DFT results

Formula  Symmetry  Theory  Result
Ni₄SnSiO₈  #216  PBEsol  longitudinal speed of sound in a polycrystal 6.707 km/s; transverse speed of sound in a polycrystal 3.054 km/s; elastic Debye temperature 473.9 K
BaSr₂Zn  #99  PET-OMAD-S (machine-learned potential)  shear modulus (Hill average) 10.73 GPa; Young's modulus (Hill average) 25.86 GPa; elastic constant C11 34.09 GPa; elastic constant C12 4.37 GPa; elastic constant C13 8.23 GPa; elastic constant C33 22.91 GPa